{"compound": "Cu15CdZnB15S32", "space_group": "P1", "system": "(01-1) surface", "method": "r2SCAN", "surface formation energy [J m-2]": 0.37}
{"compound": "Sc₂Hf₃Pt₃Cu₂Sn₅", "space_group": "C2, no. 5", "system": "(221) surface plane", "method": "r2SCAN", "remark": "may be polar", "surface formation energy [J m-2]": 1.80}
{"compound": "ZrTiC", "space_group": "F4̄3m, no. 216", "system": "(111) surface plane", "method": "r2SCAN", "surface formation energy [J m-2]": 2.29}
{"compound": "Mg₃Ge₂Se₂", "space_group": "R3̄m, no. 166", "system": "(011̄8) surface plane", "method": "r²SCAN+rVV10", "surface formation energy [J m-2]": 0.64}